DFT results

crystal & space group & functional & computed band gap [eV] & experiment \\
\hline
tungsten semicarbide & I4/mcm, tetragonal & MS-PBEl & 0.00 & W2C (orthorhombic, Pbcn): band gap = 0 eV (metallic, no gap) \\
cubic CaSiO3 perovskite & Pm-3m & DSH & 7.31 & - \\
HfSn2O6 & Cm & MVS & 3.03 & - \\
Tl2NiBr5 & I4mm & HSE06 & 0.98 & - \\